1. Co3Cu2Al8 in Cmmm, Fe substituting for Co (8-fold site), 1 in 6: HSE06 D(E) averaged from about 0.4 eV below to about 0.4 eV above E_F 0.265 states/eV per atom
2. Pd₅Si₂Y₂ in P4/mmm: OFR2 D(E) averaged from about 0.4 eV below to about 0.4 eV above E_F 0.351 states/eV per atom
3. AgAu₂Nb in Cm, neutral gold interstitial (Auᵢ), 36-atom simulation cell: r2SCAN+SOC D(E) averaged from about 0.4 eV below to about 0.4 eV above E_F 0.475 states/eV per atom
4. Pb₃Zr₅ in P6₃/mcm, substitutional scandium on the zirconium site (ScZr) (8-fold site), 1 out of 20: HISS D(E) averaged from about 0.4 eV below to about 0.4 eV above E_F 0.450 states/eV per atom
5. Sc3Rh in Pnma, Ti substituting for Sc (12-fold site), 1 in 24: r2SCAN+rVV10 D(E) averaged from about 0.4 eV below to about 0.4 eV above E_F 0.898 states/eV per atom
6. YbNi2AsP in Fmm2: LDA D(E) averaged from about 0.4 eV below to about 0.4 eV above E_F 0.554 states/eV per atom
7. CCoLa₂Mg in P4/mmm, substitutional aluminum on the cobalt site (AlCo), 1 out of 6: HSE06 D(E) averaged from about 0.4 eV below to about 0.4 eV above E_F 0.507 states/eV per atom
8. Al₆Ni₂PtRh₃ in I4mm: r2SCAN D(E) averaged from about 0.4 eV below to about 0.4 eV above E_F 0.377 states/eV per atom, polycrystalline shear modulus in the Voigt-Reuss-Hill approximation 87.99 GPa, E_VRH 230.0 GPa, formation energy referenced to the P4/mmm phases of Rh₂NiAl₃ and Pt₂NiAl₃ -1.884 meV per atom, Hill-averaged Poisson ratio 0.307, longitudinal sound speed in the polycrystalline material 6.142 km/s
9. Nb2S in C2/m: PBEsol D(E) averaged from about 0.4 eV below to about 0.4 eV above E_F 0.602 states/eV per atom
10. N₂TaY in Pnma, substitutional titanium on the yttrium site (TiY), 1 out of 8: r2SCAN+D3(BJ) D(E) averaged from about 0.4 eV below to about 0.4 eV above E_F 0.223 states/eV per atom
11. Si₅Yb₃ in P31m: mBEEF D(E) averaged from about 0.4 eV below to about 0.4 eV above E_F 0.338 states/eV per atom
12. GeInLa₂ in Amm2, neutral germanium-site vacancy (VGe), 28-atom simulation cell: vdW-DF-C09 D(E) averaged from about 0.4 eV below to about 0.4 eV above E_F 1.025 states/eV per atom
13. CuGa₂LaZn in I4̄m2, substitutional nickel on the copper site (NiCu), 1 out of 5: HSEsol D(E) averaged from about 0.4 eV below to about 0.4 eV above E_F 0.364 states/eV per atom
14. Fe₃Ni₄Pt in Cmmm: PBEsol D(E) averaged from about 0.4 eV below to about 0.4 eV above E_F 0.836 states/eV per atom, spin polarisation in the vicinity of the Fermi level -47.73 %, polycrystalline shear modulus in the Voigt-Reuss-Hill approximation 96.99 GPa, E_VRH 254.2 GPa, largest normal-mode wavenumber at the simulation cell's Brillouin-zone center 273.9 cm^-1, largest atomic spin magnetic moment 2.814 μB
15. C₅Ta₂WZr₂ in Cm, substitutional hafnium on the zirconium site (HfZr) (site 2 of 2), 1 out of 6: r2SCAN D(E) averaged from about 0.4 eV below to about 0.4 eV above E_F 0.279 states/eV per atom
16. Au₃Cu in Pmmn, substitutional silver on the gold site (AgAu) (site 2 of 2), 1 out of 24: HSE06 D(E) averaged from about 0.4 eV below to about 0.4 eV above E_F 0.238 states/eV per atom
17. Pd4Au3Al in I4/mmm: HSE12s D(E) averaged from about 0.4 eV below to about 0.4 eV above E_F 0.185 states/eV per atom
18. Sc6SnSe5 in C2/m, In substituting for Sc (site 1 of 2), 1 in 24: PBEsol D(E) averaged from about 0.4 eV below to about 0.4 eV above E_F 0.492 states/eV per atom
19. C₂N₅Nb₄Ta₃ in P3m1, substitutional silicon on the carbon site (SiC) (site 1 of 2), doped with 16.7% silicon: r2SCAN+SOC D(E) averaged from about 0.4 eV below to about 0.4 eV above E_F 0.397 states/eV per atom
20. Al₃Rh₂Ru in P4/mmm, neutral interstitial boron atom (Bᵢ), 24-atom simulation cell: HSE06 D(E) averaged from about 0.4 eV below to about 0.4 eV above E_F 0.158 states/eV per atom
21. Ge2Si3C5 in P1, In substituting for Ge (next to 1 C), 1 in 8: HSE06 D(E) averaged from about 0.4 eV below to about 0.4 eV above E_F 0.078 states/eV per atom
22. Al₂IrMo₁₂Ni in Pmm2, neutral aluminum-site vacancy (VAl) (site 1 of 2), 32-atom simulation cell: PBEsol (remark: doubtful: the average over energy may be far from the value at the Fermi level itself, and can even change the other way) D(E) averaged from about 0.4 eV below to about 0.4 eV above E_F 0.866 states/eV per atom
23. BaCd₂ in Imma, substitutional rubidium on the barium site (RbBa), 1 out of 8: PBEsol D(E) averaged from about 0.4 eV below to about 0.4 eV above E_F 0.737 states/eV per atom
24. HfPdCu in P4/nmm: HSE06 D(E) averaged from about 0.4 eV below to about 0.4 eV above E_F 0.262 states/eV per atom